Calculated properties

| Compound | Space group | Case | measured | Theory | Remark | Theoretical E_g [eV] |
|---|---|---|---|---|---|---|
| triclinic Mo1 S1 Se3 Te2 W2 | P1 | ordered, space group P1, 38% unlike pairs | - | M06-SX | - | 1.55 |
| VMnFeGa | F-43m | - | - | r²SCAN | doubtful | 0.00 |
| orthorhombic Cu1 Hf1 Ir1 | Cmcm | - | - | HISS | - | 0.00 |
| Ba4SnGe3O12 | P1 | - | - | HSE | - | 4.70 |
| cyclododecasulfur (S) | - | +1.5% equibiaxial strain in (001) | unstrained S (Fddd): band gap = 2.65 eV (direct) | GW (G0W0@r2SCAN) | - | 3.75 |
| CsNa2BiSe4 | I-42m | - | - | GGA-PBEsol | - | 0.68 |
| orthorhombic Au5 Mn2 Si1 | Pbam | - | - | DFT-LDA | - | 0.00 |
| triclinic C16H11IO | P1 | - | - | rVV10 | - | 1.94 |
| CHN5O3 | Cc | - | - | HISS+SOC | - | 5.15 |
| Mo3VSe4Te4 | Pm | -4.5% uniaxial strain along [010], other dimensions held | - | GGA-PBEsol | - | 0.00 |
| rhombohedral B1 Ga1 N2 | R3m | - | - | HSE | - | 4.12 |
| trigonal Fe5 Ga1 | P-3m1 | - | - | BEEF-vdW | - | 0.00 |